Simulation summary

Compound & Symmetry & Case & Method & Remark & Result \\
\hline
amorphous In-Ga-Zn oxide (In:Ga:Zn = 1:4:1) & - & Ga atom (bonded to 4 O; 3.65 Å from the defect) at an O vacancy holding two H (charge 0; as two H on metals; the missing O was bonded to 3 Ga; nearest metals Ga at 2.1 Å, Ga at 2.3 Å, Ga at 2.9 Å, Zn at 3.0 Å and Ga at 3.2 Å) & LAK on r2SCAN geometries & such values missed their lab check; a learned potential made the glass; includes a lasting rearrangement of the glass & ⁷¹Ga QCC (C_Q) -18.9 MHz \\
amorphous Ga-Zn mixed oxide with a molar Ga-to-Zn ratio of 2:1 & - & O atom (bonded to 3 Ga; 2.97 Å from the defect) at an O vacancy (charge +2; the missing O was bonded to 3 Ga; nearest metals Ga at 2.1 Å, Ga at 2.1 Å, Ga at 2.6 Å, Ga at 2.8 Å and Zn at 2.9 Å) & DFT-r2SCAN & such values missed their lab check; a learned potential made the glass & ¹⁷O NMR quadrupolar coupling parameter C_Q 5.83 MHz; quadrupole asymmetry parameter η 0.25 \\
diamond (C) & - & Mn on a lattice site, charge +1, spin 1, about C3v symmetry, nucleus: C with 4 C at 1.54 to 1.55 Å, 2.97 Å from the atom with the most spin, mean of 12 alike & DD-PBE0 on HSE06 geometries & - & A_iso(¹³C) -0.97 MHz; dipolar ¹³C hyperfine coupling constant T (A∥ = a_iso + 2T) 0.85 MHz; N↑ − N↓ in the atom's Voronoi cell -0.002 electrons \\
initially clean Si(111)-(2×2) adatom–rest-atom surface after adsorption of 11.7 F atoms per nm² & - & removal of one surface atom as SiF3(g), 1.53 nm² cell & RPBE//r2SCAN+rVV10 & not checked against measurements; a rebuilt layer, which a real surface needn't reach; an upper bound & E_removal (easiest site found, any ligands from the surface) 2.52 eV \\
W(NtBu)2(NMe2)2 adsorbed on Ge(100)-(2×1), with one H on each dimer atom & - & coverage 0.39 per nm², intact & ωB97M-V//r2SCAN+rVV10 & not checked against measurements & E_slab+ads − E_slab − E_ads,free -0.88 eV \\
HfZrO₄ (hafnium zirconium oxide) & Pc & C_{O}–Y_{Hf} complex, polar orthorhombic phase, Hf and Zr in alternate (001) planes, charge -1, on the O site with 2 Hf at 2.12 to 2.24 Å and 2 Zr at 2.15 to 2.26 Å, atom: Hf with 6 O at 2.04 to 2.22 Å and 1 C at 2.12 Å, 2.1 Å from the defect & DFT-r2SCAN & - & net Bader charge on Hf in the ground state 2.50 e; defect-induced change in the Bader charge on hafnium -0.16 e \\
adsorbed N₂ on the Al-terminated ZrAl₃(110) slab in the D0₂₃ structure & - & - & optB88-vdW//rev-vdW-DF2 & the same calculation in rev-vdW-DF2 missed its lab check on binding energies & free energy of adsorption with harmonic vibrational contributions at 200 °C and 10 Pa 0.41 eV; free energy of adsorption with harmonic vibrational contributions at 300 °C and 10 Pa 0.66 eV; free energy of adsorption with harmonic vibrational contributions at 400 °C and 10 Pa 0.91 eV \\
A-La₂O₃ & - & Y_{La}–Hᵢ complex, charge -1, Cs symmetry, local vibrational mode: the highest of 4 & DFT-r2SCAN & - & change in harmonic wavenumber upon deuteration at the defect's H site -273.6 cm-1; harmonic H/D frequency ratio with the defect's H replaced by D 1.373 \\